Computed values

| crystal | space group | method | remark | result |
|---|---|---|---|---|
| orthorhombic Ca2Y3Mg2 | Cmmm | r2SCAN | - | average volume per atom 33.0 Å³/atom |
| monoclinic Nd2CuGe2O8 | Cm | r2SCAN shifted to the HSE06 gap | 4f levels left out | absorption threshold for vertical transitions at α = 1 μm⁻¹ 4.08 eV; theoretical absorption onset relative to the band gap 0.12 eV; absorption threshold for vertical transitions at α = 10 μm⁻¹ 4.09 eV; direct absorption coefficient at 589 nm 0.00 per μm; theoretical maximum power conversion efficiency of a 0.5 μm thick solar cell from direct absorption 0.0 % |
| monoclinic Rb2NpSnSe4 | P2/m | r2SCAN+rVV10 shifted to the HSE06 gap | - | theoretical absorption onset relative to the band gap 0.02 eV; absorption threshold for vertical transitions at α = 10 μm⁻¹ 2.88 eV; direct absorption coefficient at 589 nm 6.5 per μm; theoretical maximum power conversion efficiency of a 0.5 μm thick solar cell from direct absorption 30.7 % |
| orthorhombic Li2VO2(PO4) | Pna2_1 | r2SCAN | - | V 3d PDOS per atom integrated over occupied states 2.9; VBM-referenced center of mass of the occupied V 3d partial DOS -2.78 eV; P 3p PDOS per atom integrated over occupied states 1.0; VBM-referenced center of mass of the occupied P 3p partial DOS -4.93 eV; O 2p PDOS per atom integrated over occupied states 4.9; VBM-referenced center of mass of the occupied O 2p partial DOS -2.33 eV |
| rhombohedral CeIn2GaI6 | R3 | r2SCAN+U | - | Vzz at the Ga nucleus 0.41 ×10²¹ V/m²; ηQ(Ga) 0.00; abs(CQ) for Ga 1.70 MHz; highest zero-field quadrupole resonance frequency of the Ga nuclei 0.850 MHz |
| orthorhombic SrCa3Mg3 | Cmmm | r2SCAN | - | dNN(Ca–Mg) 3.31 angstrom; dNN(Sr–Mg) 3.62 angstrom |
| monoclinic BaInBrCl2 | P2_1/m | r2SCAN+rVV10 | - | hole effective mass at 2° from the a* axis 1.4 m_e; effective hole mass parallel to b 5.8 m_e; hole effective mass mh* at 2° from [001] 7.9 m_e |
| Ba2LaReO6 | Fm-3m | r2SCAN | - | average QTAIM atomic volume of Ba 24.2 Å³; average QTAIM atomic volume of La 17.3 Å³; average QTAIM atomic volume of Re 10.0 Å³; average QTAIM atomic volume of O 14.0 Å³ |
| Na6FeBr6Cl2 | Fm-3m | r2SCAN+U+rVV10 | - | formation energy -1.67 eV/atom |
| monoclinic Ca3Au2Zn4 | C2/m | r2SCAN | - | average partial charge on calcium by Bader partitioning 1.41 e; average partial charge on gold by Bader partitioning -1.38 e; average partial charge on zinc by Bader partitioning -0.37 e |
| cubic TbCu3Fe4O12 | Im-3 | r2SCAN+U | - | formation energy -1.57 eV/atom |
| tetragonal Tm2Au2Sn | P4_2/mnm | r2SCAN | - | imaginary part of the dielectric constant due to interband transitions at 0.5 eV 68; imaginary part of the dielectric constant due to interband transitions at 0.75 eV 53; imaginary part of the dielectric constant due to interband transitions at 1 eV 50; imaginary part of the dielectric constant due to interband transitions at 1.25 eV 34; imaginary part of the dielectric constant due to interband transitions at 1.5 eV 28; imaginary part of the dielectric constant due to interband transitions at 2 eV 23 |